Simulation summary

With PET-OMAD-S (machine-learned potential), we obtain for LuRuB (P-62m) (-2% biaxial strain in the (0001) plane) an E_strained − E_unstrained of 8.680 meV atom⁻¹ and an average in-plane normal stress (+ tensile, − compressive) of -5.145 GPa.
Calculations on CaFCl (#129) (+0.75% biaxial strain parallel to (001)) with LDA yield a static relative permittivity of 9.7.
Calculations on YOI (yttrium oxyiodide) (#129) with PBE+D3(BJ) yield a volume per atom of 23.2 Å3/atom.
Calculations on Hg2STe (#160) with Stillinger-Weber (force field) yield a minimum optical phonon frequency ω_min at the Γ point (imaginary modes negative) of 45.12 cm⁻¹.